Computed values

Task: estimate the the Bethe-Salpeter equation (on r2SCAN's bands) result for zinc-blende aluminium nitride.
Answer: binding energy of the lowest singlet exciton by the Bethe-Salpeter equation 0.219 eV, height of the first bright exciton above the lowest singlet 0.000 meV and separation of the lowest singlet from the first that isn't dark 0.000 meV
Experimentally, AlN (P63mc) has an exciton binding energy of 60 meV.

Task: estimate the the Bethe-Salpeter equation (on r2SCAN's bands) result for TiOF2 (titanyl fluoride) (space group P4mm).
Answer: binding energy of the lowest singlet exciton by the Bethe-Salpeter equation 2.359 eV, height of the first bright exciton above the lowest singlet 1040 meV, separation of the lowest singlet from the first that isn't dark 0.000 meV, total oscillator strength of the first bright exciton 0.18 per nm³, best-polarised oscillator strength of the first bright exciton 0.3 per nm³ and height of the lowest singlet exciton above the lowest triplet 320.3 meV

Q: What does the Bethe-Salpeter equation (on r2SCAN's bands) give for Rb2O2 (dirubidium peroxide) (space group P-62m)?
A: The binding energy of the lowest singlet exciton by the Bethe-Salpeter equation is 1.864 eV, the separation of the lowest singlet from the first that isn't dark is 0.000 meV and the height of the lowest singlet exciton above the lowest triplet is 934.1 meV.

Q: What does the Bethe-Salpeter equation (on r2SCAN's bands) give for In2Al2Si3O10 (space group Fdd2) (gap: G0W0)?
A: The binding energy of the lowest singlet exciton by the Bethe-Salpeter equation is 1.255 eV, the height of the first bright exciton above the lowest singlet is 0.000 meV, the separation of the lowest singlet from the first that isn't dark is 0.000 meV, the total oscillator strength of the first bright exciton is 2.99 per nm³, the best-polarised oscillator strength of the first bright exciton is 9.0 per nm³ and the height of the lowest singlet exciton above the lowest triplet is 1145.7 meV.

Task: estimate the the Bethe-Salpeter equation (on r2SCAN's bands) result for Na2PdCl6 (space group R-3).
Answer: binding energy of the lowest singlet exciton by the Bethe-Salpeter equation 1.293 eV, height of the first bright exciton above the lowest singlet 692 meV, total oscillator strength of the first bright exciton 0.22 per nm³ and height of the lowest singlet exciton above the lowest triplet 320.8 meV

Q: What does the Bethe-Salpeter equation (on r2SCAN's bands) give for Sr2Ta2O7 (strontium pyrotantalate) (space group Cmc2_1)?
A: The binding energy of the lowest singlet exciton by the Bethe-Salpeter equation is 0.543 eV, the height of the first bright exciton above the lowest singlet is 533 meV, the separation of the lowest singlet from the first that isn't dark is 272 meV and the height of the lowest singlet exciton above the lowest triplet is 22.2 meV.

Q: What does the Bethe-Salpeter equation (on r2SCAN's bands) give for SBr3Cl (space group Pc)?
A: The binding energy of the lowest singlet exciton by the Bethe-Salpeter equation is 0.508 eV, the height of the first bright exciton above the lowest singlet is 72 meV, the total oscillator strength of the first bright exciton is 0.28 per nm³, the best-polarised oscillator strength of the first bright exciton is 0.8 per nm³ and the height of the lowest singlet exciton above the lowest triplet is 471.7 meV.

Task: estimate the the Bethe-Salpeter equation (on r2SCAN's bands) result for SrO (strontium monoxide) (space group P6_3/mmc).
Answer: binding energy of the lowest singlet exciton by the Bethe-Salpeter equation 0.615 eV, height of the first bright exciton above the lowest singlet 84 meV, separation of the lowest singlet from the first that isn't dark 84 meV, total oscillator strength of the first bright exciton 1.42 per nm³, best-polarised oscillator strength of the first bright exciton 4.3 per nm³ and height of the lowest singlet exciton above the lowest triplet 32.9 meV

Task: estimate the the Bethe-Salpeter equation (on r2SCAN's bands) result for Cs2Ti2O5 (cesium dititanate) (space group P-43m) (gap: G0W0).
Answer: binding energy of the lowest singlet exciton by the Bethe-Salpeter equation 2.231 eV, height of the first bright exciton above the lowest singlet 624 meV, separation of the lowest singlet from the first that isn't dark 624 meV, total oscillator strength of the first bright exciton 0.36 per nm³ and best-polarised oscillator strength of the first bright exciton 0.4 per nm³

Task: estimate the the Bethe-Salpeter equation (on r2SCAN's bands) result for Na4SnGe2S6 (space group C2) (gap: G0W0).
Answer: binding energy of the lowest singlet exciton by the Bethe-Salpeter equation 0.203 eV and separation of the lowest singlet from the first that isn't dark 0.000 meV

Task: estimate the the Bethe-Salpeter equation (on r2SCAN's bands) result for CdBrCl (space group P3m1).
Answer: binding energy of the lowest singlet exciton by the Bethe-Salpeter equation 0.424 eV, height of the first bright exciton above the lowest singlet 0.000 meV, total oscillator strength of the first bright exciton 1.26 per nm³ and height of the lowest singlet exciton above the lowest triplet 86.3 meV

Task: estimate the the Bethe-Salpeter equation (on r2SCAN's bands) result for Cs2HfSe2S (space group Cmcm).
Answer: binding energy of the lowest singlet exciton by the Bethe-Salpeter equation 0.567 eV, height of the first bright exciton above the lowest singlet 0.000 meV, separation of the lowest singlet from the first that isn't dark 0.000 meV and height of the lowest singlet exciton above the lowest triplet 83.8 meV

Task: estimate the the Bethe-Salpeter equation (on r2SCAN's bands) result for Cu2O2S (space group I-4).
Answer: binding energy of the lowest singlet exciton by the Bethe-Salpeter equation 0.388 eV, separation of the lowest singlet from the first that isn't dark 0.000 meV and height of the lowest singlet exciton above the lowest triplet 251.3 meV

Task: estimate the the Bethe-Salpeter equation (on r2SCAN's bands) result for Cs2CdH4 (space group I4/mmm).
Answer: binding energy of the lowest singlet exciton by the Bethe-Salpeter equation 0.269 eV, height of the first bright exciton above the lowest singlet 1 meV and separation of the lowest singlet from the first that isn't dark 1 meV

Q: What does the Bethe-Salpeter equation (on r2SCAN's bands) give for Na2H(OH) (space group P2_1/m)?
A: The binding energy of the lowest singlet exciton by the Bethe-Salpeter equation is 1.193 eV, the height of the first bright exciton above the lowest singlet is 0.000 meV, the total oscillator strength of the first bright exciton is 5.81 per nm³, the best-polarised oscillator strength of the first bright exciton is 17.4 per nm³ and the height of the lowest singlet exciton above the lowest triplet is 504.1 meV.

Q: What does the Bethe-Salpeter equation (on r2SCAN's bands) give for SrCaNH (space group R3m) (gap: G0W0)?
A: The binding energy of the lowest singlet exciton by the Bethe-Salpeter equation is 0.456 eV, the separation of the first bright exciton from the lowest singlet is 0.000 meV, the separation of the lowest singlet from the first that isn't dark is 0.000 meV, the total oscillator strength of the first bright exciton is 0.22 per nm³ and the best-polarised oscillator strength of the first bright exciton is 0.3 per nm³.

Q: What does the Bethe-Salpeter equation (on r2SCAN's bands) give for Cs2ZnBr4 (caesium tetrabromozincate) (space group Pnma)?
A: The binding energy of the lowest singlet exciton by the Bethe-Salpeter equation is 0.803 eV, the height of the first bright exciton above the lowest singlet is 0.000 meV, the separation of the lowest singlet from the first that isn't dark is 0.000 meV, the total oscillator strength of the first bright exciton is 1.42 per nm³, the best-polarised oscillator strength of the first bright exciton is 4.2 per nm³ and the height of the lowest singlet exciton above the lowest triplet is 318.9 meV.

Task: estimate the the Bethe-Salpeter equation (on r2SCAN's bands) result for B2As4O9 (space group P6_3) (gap: G0W0).
Answer: binding energy of the lowest singlet exciton by the Bethe-Salpeter equation 1.070 eV, height of the first bright exciton above the lowest singlet 182 meV, separation of the lowest singlet from the first that isn't dark 182 meV, total oscillator strength of the first bright exciton 3.14 per nm³, best-polarised oscillator strength of the first bright exciton 4.7 per nm³ and height of the lowest singlet exciton above the lowest triplet 558.9 meV

Q: What does the Bethe-Salpeter equation (on r2SCAN's bands) give for SnNbCl7 (space group Cm) (gap: HSE06)?
A: The binding energy of the lowest singlet exciton by the Bethe-Salpeter equation is 0.930 eV, the height of the first bright exciton above the lowest singlet is 0.000 meV, the separation of the lowest singlet from the first that isn't dark is 0.000 meV, the total oscillator strength of the first bright exciton is 1.71 per nm³, the best-polarised oscillator strength of the first bright exciton is 5.1 per nm³ and the height of the lowest singlet exciton above the lowest triplet is 104.0 meV.

Q: What does the Bethe-Salpeter equation (on r2SCAN's bands) give for KLiHfS3 (space group Cmcm)?
A: The binding energy of the lowest singlet exciton by the Bethe-Salpeter equation is 0.382 eV, the height of the first bright exciton above the lowest singlet is 0.000 meV, the separation of the lowest singlet from the first that isn't dark is 0.000 meV, the total oscillator strength of the first bright exciton is 0.97 per nm³ and the best-polarised oscillator strength of the first bright exciton is 2.9 per nm³.

Task: estimate the the Bethe-Salpeter equation (on r2SCAN's bands) result for beta-B2O3 (space group Cmc21) (gap: G0W0).
Answer: binding energy of the lowest singlet exciton by the Bethe-Salpeter equation 1.327 eV, separation of the lowest singlet from the first that isn't dark 20 meV and height of the lowest singlet exciton above the lowest triplet 316.8 meV

Task: estimate the the Bethe-Salpeter equation (on r2SCAN's bands) result for Na3NbO4 (space group C2/m) (gap: G0W0).
Answer: binding energy of the lowest singlet exciton by the Bethe-Salpeter equation 1.859 eV, separation of the lowest singlet from the first that isn't dark 194 meV and height of the lowest singlet exciton above the lowest triplet 496.3 meV

Task: estimate the the Bethe-Salpeter equation (on r2SCAN's bands) result for NaLiBe2F6 (space group C2/c) (gap: G0W0).
Answer: binding energy of the lowest singlet exciton by the Bethe-Salpeter equation 1.916 eV, height of the first bright exciton above the lowest singlet 0.000 meV, separation of the lowest singlet from the first that isn't dark 0.000 meV, total oscillator strength of the first bright exciton 1.55 per nm³, best-polarised oscillator strength of the first bright exciton 4.7 per nm³ and height of the lowest singlet exciton above the lowest triplet 188.1 meV

Q: What does the Bethe-Salpeter equation (on r2SCAN's bands) give for AgScF4 (space group P2_1/c)?
A: The binding energy of the lowest singlet exciton by the Bethe-Salpeter equation is 1.834 eV, the separation of the first bright exciton from the lowest singlet is 1567 meV, the total oscillator strength of the first bright exciton is 0.16 per nm³, the best-polarised oscillator strength of the first bright exciton is 0.5 per nm³ and the height of the lowest singlet exciton above the lowest triplet is 404.4 meV.